Calculated properties

formula  space group  system  theory  result
Cu2HgSiSe3S  Cm, monoclinic  -  DFT (r2SCAN)  position of the strongest infrared absorption band 464 cm⁻¹; intensity of the strongest infrared line 530 km/mol; combined IR intensity of all vibrational modes 1959 km/mol; highest longitudinal-optic (LO) polar mode frequency 481 cm⁻¹
AgScP2S6  P-31c  holes  HSE06+SOC  thermoelectric power at 900 K and a carrier density of 1e+18 cm⁻³ 830 μV/K; thermoelectric power at 900 K and a carrier density of 1e+19 cm⁻³ 631 μV/K; thermoelectric power at 900 K and a carrier density of 1e+20 cm⁻³ 433 μV/K; thermoelectric power at 900 K and a carrier density of 1e+21 cm⁻³ 234 μV/K
C4H6O6Zn  P21/c, monoclinic  -  r2SCAN+rVV10  square root of the a-axis mean-square displacement of Zn at 298 K 0.116 Å; root-mean-square displacement of zinc atoms along b at 298 K 0.126 Å; root-mean-square displacement of zinc along the c axis at 298 K 0.083 Å; square root of the a-axis mean-square displacement of H at 298 K 0.204 Å; root-mean-square displacement of hydrogen atoms along b at 298 K 0.161 Å; root-mean-square displacement of hydrogen along the c axis at 298 K 0.137 Å
BiCuO3  Pnma, orthorhombic  -  DFT (r2SCAN)  linear thermal expansion coefficient α_a at 300 K 13.9 10⁻⁶/K; thermal expansion coefficient along the b axis at 300 K 8.4 10⁻⁶/K; linear thermal expansion coefficient along the c axis at 300 K -3.0 10⁻⁶/K